Simulation summary

| Compound | System | Method | Remark | Result |
|---|---|---|---|---|
| TMIn on the bare TaC(100) surface | intact molecule, surface coverage 0.78 nm^-2 | vdW-DF2 | the same calculation in r2SCAN+rVV10 missed its lab check | adsorption energy (negative if bound) -0.71 eV |
| GaMe3 adsorbed on bare WC(0001), ending in W | intact molecule, surface coverage 1.14 nm^-2 | rev-vdW-DF2 | the same calculation in r2SCAN+rVV10 missed its lab check; at best metastable, as a reacted form is lower in r2SCAN+rVV10 | adsorption energy (negative if bound) -1.92 eV |
| SiH3CH3 coadsorbed with a pre-existing Cp adlayer (1.9 per nm²) on Co/Si-terminated CoSi(100) | 1.56 nm² of surface per periodic cell | r2SCAN+rVV10//rev-vdW-DF2 | the same calculation in rev-vdW-DF2 missed its lab check on clean surfaces; it may split as it lands; the slab's lower magnetic state isn't used | adsorption energy (negative if bound) -1.42 eV |
| SiF3I on the Si-terminated ZrSi2(021) surface (axes c < a < b) | - | rev-vdW-DF2 | this method missed its lab check | adsorption energy (negative if bound) -0.41 eV; formation energy (against HF(g), SiH4(g), HI(g) and H2(g)) -4.83 eV |
| HNMe2 adsorbed on GaAs(100)-(2×2), ending in As dimers with one H each | coverage 0.78 per nm², intact | ωB97M-V//r2SCAN+rVV10 | not checked against measurements | adsorption energy (negative if bound) -0.54 eV |
| Rh(CH2CHCH2)(CO)2 on the (111) surface of rhodium precovered with 2.0 CH2CHCH2 species per nm² | 1.01 nm² of surface per periodic cell | RPBE//rev-vdW-DF2 | the same calculation in rev-vdW-DF2 missed its lab check on clean surfaces | adsorption energy (negative if bound) -1.22 eV; change in adsorption energy from the clean surface (positive if weaker) 0.41 eV |
| W(NtBu)2(NMe2)2 adsorbed on W(110), with half a layer of O in threefold hollows (2×1) | intact molecule, surface coverage 0.59 nm^-2 | rev-vdW-DF2 | not checked against measurements | adsorption energy (negative if bound) -1.68 eV |
| CH3 on (110)-oriented tetragonal MoSi2 with a mixed Mo/Si terminating layer | - | r2SCAN+rVV10//rev-vdW-DF2 | the same calculation in rev-vdW-DF2 missed its lab check | adsorption energy (negative if bound) -1.90 eV; formation energy (against CH4(g) and H2(g)) 0.44 eV |